ordered Ta0.6Nb0.4N (P-6m2), neutral N vacancy defect (v_N) (next to 6 Nb), 40 atoms per supercell, pure elements as reference
functional: HSE06
remark: doubtful: it includes the strain energy of another functional's geometry
E_form: 4.90 eV

MgSc4PtCu2 intermetallic (R-3m), neutral Cu vacancy defect (v_Cu), 32 atoms per supercell, pure elements as reference
functional: r2SCAN+SOC
remark: doubtful: it includes the strain energy of another functional's geometry
E_form: 1.27 eV